Formula & Symmetry & System & Theory & Remark & Result \\
\hline
Ru(0001) (clean surface) & - & C atom (in CH3; bonded to 3 H, and to 3 Ru of the surface) of reacted HfCp2Me2 (split into C11H13Hf (on Ru) and CH3 (on Ru)), adsorption density 0.99 nm⁻² & RPBE ΔSCF on r²SCAN+rVV10 geometries & not checked against measurements; other products may be lower & core-level C 1s binding-energy shift (relative to C bonded to 3 H and Hf in gaseous HfCp2Me2, after adding the adsorbate-free surface's work function) 0.78 eV \\
bare TiN(100) & - & C atom (bonded to 2 H and 2 C; one of 2 alike) of intact adsorbed (benzene)(1,3-cyclohexadiene)ruthenium, coverage 0.86 per nm² & r²SCAN ΔSCF on r²SCAN+rVV10 geometries & not checked against measurements; partly dissociated, with a bond stretched by over 18%; the hole is probably overscreened in this small cell; a charge-transfer final state, so the main line may lie higher & core-level C 1s binding-energy shift (relative to C bonded to 2 H and 2 C in gaseous Ru(C6H6)(chd), after adding the adsorbate-free surface's work function) -1.33 eV; final-state (screening) part of the C 1s shift (relative to C bonded to 2 H and 2 C in gaseous Ru(C6H6)(chd), after adding the adsorbate-free surface's work function) -1.51 eV \\
Cu(111) (clean surface) & - & C atom (in C2H5S; bonded to 3 H and C) of the adsorbed product of the step EtSH → SEt* + H* (EtSH dissociates at a bond to H), adsorption density 1.14 nm⁻² & PBEsol ΔSCF on r²SCAN+rVV10 geometries & not checked against measurements; the product may have lower forms & core-level C 1s binding-energy shift (relative to C bonded to 3 H and C in gaseous EtSH, after adding the adsorbate-free surface's work function) -1.46 eV \\
clean NiAl(110) & - & C atom (bonded to 3 H and C) of intact adsorbed EtOH, adsorption density 1.08 nm⁻² & RPBE ΔSCF on r²SCAN+rVV10 geometries & not checked against measurements; the hole is probably overscreened in this small cell & core-level C 1s binding-energy shift (relative to C bonded to 3 H and C in gaseous EtOH, after adding the adsorbate-free surface's work function) -0.47 eV \\
4H-SiC(0001) surface functionalized with one OH at each top-layer Si site & - & C atom (bonded to 3 H and O; one of 4 alike) of intact adsorbed Hf(OMe)4, adsorption density 1.02 nm⁻² & r²SCAN ΔSCF on r²SCAN+rVV10 geometries & not checked against measurements; an idealized termination & C 1s core-level shift vs. C bonded to 3 H and O in gaseous hafnium tetramethoxide -1.41 eV; initial-state part of the C 1s shift (relative to C bonded to 3 H and O in gaseous Hf(OMe)4) -0.30 eV; final-state (screening) part of the C 1s shift (relative to C bonded to 3 H and O in gaseous Hf(OMe)4) -1.11 eV \\
Mo(110) (clean surface) & - & C atom (bonded to H and 2 C, and to 3 Mo of the surface; one of 2 alike) of intact adsorbed RuCp2, adsorption density 0.89 nm⁻² & r²SCAN ΔSCF on r²SCAN+rVV10 geometries & not checked against measurements; partly dissociated, with a bond stretched by over 18% & C 1s core-level shift relative to C bonded to H, 2 C and Ru in gas-phase RuCp2 (adsorbate-free surface's work function added) -0.86 eV; initial-state part of the C 1s shift (relative to C bonded to H, 2 C and Ru in gaseous RuCp2, after adding the adsorbate-free surface's work function) 1.75 eV; final-state (screening) part of the C 1s shift (relative to C bonded to H, 2 C and Ru in gaseous RuCp2, after adding the adsorbate-free surface's work function) -2.61 eV \\
cubic diamond (carbon) & - & pair made of a H interstitial defect and a H interstitial defect (H$_\text{i}$–H$_\text{i}$), charge 0, atom: C with 1 H at 1.02 Å and 3 C at 1.50 Å, 1.0 Å from the defect & r²SCAN ΔSCF & such values missed their lab check; it made C-H's shift too negative & C 1s binding energy shift with respect to the pristine bulk -1.41 eV \\
α-cristobalite SiO2(101) with 4.9 single silanols per nm² & - & C atom (in a molecule with no bond to the surface; bonded to H and 2 C) of intact adsorbed acetylacetone (enol), coverage 0.61 per nm² & r²SCAN ΔSCF on r²SCAN+rVV10 geometries & not checked against measurements & ΔE$_B$(C 1s) relative to gas-phase acacH (C bonded to H and 2 C) 0.18 eV; initial-state part of the C 1s shift (relative to C bonded to H and 2 C in gaseous Hacac) 0.85 eV; final-state (screening) part of the C 1s shift (relative to C bonded to H and 2 C in gaseous Hacac) -0.67 eV \\
bare, unpassivated (0001) surface of the α polymorph of Al$_2$O$_3$ & - & C atom (in C2H5; bonded to 3 H and C; one of 2 alike) of reacted AlEt3 (split into C2H5Al (on O) and 2 × C2H5 (on Al)), adsorption density 0.73 nm⁻² & r²SCAN ΔSCF on r²SCAN+rVV10 geometries & not checked against measurements; other products may be lower & C 1s CLS (zero at C attached to 3 H and C in gas-phase AlEt3) -1.64 eV; initial-state part of the C 1s shift (relative to C bonded to 3 H and C in gaseous AlEt3) -0.77 eV; final-state (screening) part of the C 1s shift (relative to C bonded to 3 H and C in gaseous AlEt3) -0.87 eV \\
nitrided SiO$_2$ on the 4H-SiC{0001} faces & - & C atom (bonded to 4 Si at 1.87 to 1.91 Å; 4.9 Å from the defect's centre; 3.8 Å into the 4H-SiC from the interface at the Si face (0001) of 4H-SiC) at interstitial H (charge -1; 7.1 Å into the 4H-SiC from the interface at the C face (000-1) of 4H-SiC) in a stack & r²SCAN ΔSCF on HSE06 geometries & atoms' shifts narrowly missed their lab check; one small model of the interface & C 1s XPS peak shift toward higher binding energy relative to the mean line inside defect-free 4H-SiC -0.29 eV \\
unfunctionalized (0001) face of hexagonal La$_2$O$_3$ & - & C atom (in C6H18HfN3; bonded to 3 H and N; one of 6 alike) of the adsorbed product of the step Hf(NMe2)4 → Hf(NMe2)3* + NMe2*, adsorption density 0.83 nm⁻² & r²SCAN ΔSCF on r²SCAN+rVV10 geometries & not checked against measurements; the product may have lower forms; a little less sure, as it converged slowly & ΔE$_B$(C 1s) vs. C bonded to 3 H and 1 N in Hf(NMe2)4(g) -1.36 eV; screening component of ΔE$_B$(C 1s) vs. C bound to 3 H and N in TDMAH vapor -0.86 eV \\
beta-trisilicon tetranitride & P6$_3$/m & pair made of Si-site C and Si-site Ge (C$_\text{Si}$–Ge$_\text{Si}$), charge -2, atom: C with 3 N at 1.48 to 1.51 Å and 1 Si at 1.94 Å, part of the defect & r²SCAN ΔSCF & such values missed their lab check & C 1s core-level binding energy shift relative to substitutional C on the Si site in charge state 0 -4.64 eV; C 1s initial-state CLS vs. C_Si (q = 0) -4.57 eV; core-hole screening contribution to the C 1s binding-energy shift with respect to substitutional C_Si with charge 0 -0.07 eV \\